Simulation summary

| formula | case | theory | remark | log10 of the rate constant for desorption in s⁻¹ at 200 °C | log10 of the rate constant for desorption in s⁻¹ at 300 °C | log10 of the rate constant for desorption in s⁻¹ at 400 °C |
|---|---|---|---|---|---|---|
| Al(iPr-amd)(CH3)2 adsorbed on Cu(111) | iPr-amd: N,N'-diisopropylacetamidinate | detailed balance with unit sticking on r²SCAN+rVV10//rev-vdW-DF2 | the same calculation in rev-vdW-DF2 missed its lab check on binding energies | 5.9 | 8.1 | 9.5 |